Computed values

RuMnCa2O6(112) surface (P2_1/c, #14) by r²SCAN → surface energy 1.3 J/m2
pyrochlore-type lanthanum zirconate(211) surface by r²SCAN → surface energy 1.7 J/m2